formula & symmetry & method & remark & formation energy from the elements [eV per atom] \\
\hline
Ba$_{2}$RuFeO$_{6}$ & P-3m1 & PBE+U & - & -2.33 \\
Sn2S2SeTe & P3m1 & PBE+D3(BJ) & - & -0.35 \\
B20 RuGe & - & DFT (r2SCAN) & - & -0.29 \\
Ta$_{2}$W$_{2}$Se$_{7}$Te & P1 & DFT (PBE) & doubtful: it includes the strain energy of another functional's geometry & -0.59 \\
CoNi$_{2}$Ag$_{3}$ & Cm & vdW-DF-C09 & doubtful: it includes the strain energy of another functional's geometry & 0.43 \\
HfV$_{2}$O$_{6}$ & P-3m1 & DFT (r2SCAN) & doubtful: it includes the strain energy of another functional's geometry & -2.79 \\
MgSnO$_{2}$ & P4/mmm & DFT (PBEsol) & - & -1.33 \\
YLaN$_{2}$ & P4/mmm & DFT (PBE) & - & -1.64 \\
SrCdF$_{4}$ & P4/mmm & PW91 & - & -3.05 \\
RhCo$_{6}$Ni$_{5}$ & P3m1 & DFT (LDA) & doubtful: it includes the strain energy of another functional's geometry & 0.10 \\
GeSi$_{7}$C$_{8}$ & P3m1 & DFT (r2SCAN) & - & -0.26 \\
RbZnScN2 & P-4m2 & MACE-MPA-0 (machine-learned potential) & - & -0.61 \\
WMo$_{2}$N$_{3}$ & P6$_{3}$/mmc & SevenNet-0 (machine-learned potential) & - & -0.41 \\
NbLi & Pmma & DFT (PBEsol) & - & 0.49 \\
TaWMo$_{2}$As$_{4}$ & P-6m2 & DFT (PBEsol) & - & 0.46 \\
Ge$_{2}$ZrTiO$_{6}$ & P4/mmm & DFT (r2SCAN) & doubtful: it includes the strain energy of another functional's geometry & -2.14 \\
Ta$_{4}$Nb$_{2}$N$_{3}$ & C2/m & SCAN & doubtful: it includes the strain energy of another functional's geometry & -1.00 \\
Pd$_{2}$Ni$_{2}$SiGe$_{3}$ & Pm & TPSS & doubtful: it includes the strain energy of another functional's geometry & -0.40 \\
AlB$_{5}$N$_{6}$ & Amm2 & r2SCAN+rVV10 & doubtful: it includes the strain energy of another functional's geometry & -1.18 \\
Li$_{2}$IrZn & F-43m & PET-OMAD-S (machine-learned potential) & - & -0.15 \\
HfSi4CGe4 & R3m & LAK & doubtful: it includes the strain energy of another functional's geometry & 0.45 \\
Cd3ZnSe2Te2 & P3m1 & SevenNet-0 (machine-learned potential) & - & -0.53 \\
CuSnO$_{2}$ & P4/nmm & DFT (r2SCAN) & doubtful: it includes the strain energy of another functional's geometry & -0.92 \\
Sn$_{7}$S$_{2}$Se$_{5}$ & R-3m & DFT (PBE) & - & -0.42 \\